DFT results

compound; space group; functional; 5d-projected electron count per Ir site in the occupied bands; Ir 5d-band center vs. EF (occupied states) [eV]
CaMgIr; P-62m; DFT (r2SCAN); 8.9; -1.64